{"formula": "Ta₅AlP₂", "sg": "I4/mcm", "xc": "DFT (r2SCAN)", "unscreened plasma frequency [eV]": 4.23, "vF,rms [×10⁵ m/s]": 4.95, "figure of merit ρ0λ [×10⁻¹⁶ Ω m²]": 14.4, "minimum plasma energy ħω_p [eV]": 4.16, "largest principal plasma frequency [eV]": 4.37, "ρ × λ (best axis) [×10⁻¹⁶ Ω m²]": 13.7}
{"formula": "SrAgSn₂", "sg": "Cmcm", "xc": "DFT (r2SCAN)", "unscreened plasma frequency [eV]": 4.08, "vF,rms [×10⁵ m/s]": 6.62, "figure of merit ρ0λ [×10⁻¹⁶ Ω m²]": 21.1, "minimum plasma energy ħω_p [eV]": 3.38, "largest principal plasma frequency [eV]": 4.53, "ρ × λ (best axis) [×10⁻¹⁶ Ω m²]": 17.0}
{"formula": "Y₂RuIrGe₂", "sg": "Pmc2₁", "xc": "DFT (r2SCAN)", "unscreened plasma frequency [eV]": 2.32, "vF,rms [×10⁵ m/s]": 2.95, "figure of merit ρ0λ [×10⁻¹⁶ Ω m²]": 29.1, "minimum plasma energy ħω_p [eV]": 1.59, "largest principal plasma frequency [eV]": 2.96, "ρ × λ (best axis) [×10⁻¹⁶ Ω m²]": 17.4}
{"formula": "TiIrO₄", "sg": "Cmmm", "xc": "DFT (r2SCAN)", "unscreened plasma frequency [eV]": 3.01, "vF,rms [×10⁵ m/s]": 3.10, "figure of merit ρ0λ [×10⁻¹⁶ Ω m²]": 17.4, "minimum plasma energy ħω_p [eV]": 2.85, "largest principal plasma frequency [eV]": 3.17, "ρ × λ (best axis) [×10⁻¹⁶ Ω m²]": 16.4}
{"formula": "LaPtGeSi₂", "sg": "I4mm", "xc": "DFT (r2SCAN)", "unscreened plasma frequency [eV]": 4.40, "vF,rms [×10⁵ m/s]": 7.61, "figure of merit ρ0λ [×10⁻¹⁶ Ω m²]": 20.6, "minimum plasma energy ħω_p [eV]": 2.65, "largest principal plasma frequency [eV]": 5.05, "ρ × λ (best axis) [×10⁻¹⁶ Ω m²]": 16.2}
{"formula": "AlB2-type LuB₂", "xc": "DFT (r2SCAN)", "unscreened plasma frequency [eV]": 5.84, "vF,rms [×10⁵ m/s]": 7.45, "figure of merit ρ0λ [×10⁻¹⁶ Ω m²]": 10.9, "minimum plasma energy ħω_p [eV]": 5.67, "largest principal plasma frequency [eV]": 5.93, "ρ × λ (best axis) [×10⁻¹⁶ Ω m²]": 10.3}
{"formula": "Ti12In3Bi", "sg": "Pmmm", "xc": "DFT (r2SCAN)", "unscreened plasma frequency [eV]": 2.26, "vF,rms [×10⁵ m/s]": 2.19, "figure of merit ρ0λ [×10⁻¹⁶ Ω m²]": 22.5, "minimum plasma energy ħω_p [eV]": 2.22, "largest principal plasma frequency [eV]": 2.31, "ρ × λ (best axis) [×10⁻¹⁶ Ω m²]": 21.1}
{"formula": "CuSn2", "sg": "I4/mcm", "xc": "DFT (r2SCAN)", "unscreened plasma frequency [eV]": 7.68, "vF,rms [×10⁵ m/s]": 11.3, "figure of merit ρ0λ [×10⁻¹⁶ Ω m²]": 9.79, "minimum plasma energy ħω_p [eV]": 7.54, "largest principal plasma frequency [eV]": 7.74, "ρ × λ (best axis) [×10⁻¹⁶ Ω m²]": 9.56}
{"formula": "Sr₂SnGe₂", "sg": "P4/mbm", "xc": "DFT (r2SCAN)", "unscreened plasma frequency [eV]": 3.65, "vF,rms [×10⁵ m/s]": 5.74, "figure of merit ρ0λ [×10⁻¹⁶ Ω m²]": 22.9, "minimum plasma energy ħω_p [eV]": 3.07, "largest principal plasma frequency [eV]": 3.91, "ρ × λ (best axis) [×10⁻¹⁶ Ω m²]": 21.8}
{"formula": "BaMg2Zn2Sn2", "sg": "R-3m", "xc": "DFT (r2SCAN)", "unscreened plasma frequency [eV]": 3.35, "vF,rms [×10⁵ m/s]": 7.21, "figure of merit ρ0λ [×10⁻¹⁶ Ω m²]": 33.9, "minimum plasma energy ħω_p [eV]": 2.63, "largest principal plasma frequency [eV]": 3.66, "ρ × λ (best axis) [×10⁻¹⁶ Ω m²]": 29.7}
{"formula": "Ca₄IrAu", "sg": "C2/c", "xc": "DFT (r2SCAN)", "unscreened plasma frequency [eV]": 2.54, "vF,rms [×10⁵ m/s]": 3.74, "figure of merit ρ0λ [×10⁻¹⁶ Ω m²]": 30.7, "minimum plasma energy ħω_p [eV]": 2.23, "largest principal plasma frequency [eV]": 3.03, "ρ × λ (best axis) [×10⁻¹⁶ Ω m²]": 21.9}
{"formula": "BaMg₅Si₂", "sg": "Immm", "xc": "DFT (r2SCAN)", "unscreened plasma frequency [eV]": 1.87, "vF,rms [×10⁵ m/s]": 3.64, "figure of merit ρ0λ [×10⁻¹⁶ Ω m²]": 56.1, "minimum plasma energy ħω_p [eV]": 1.57, "largest principal plasma frequency [eV]": 2.03, "ρ × λ (best axis) [×10⁻¹⁶ Ω m²]": 45.2}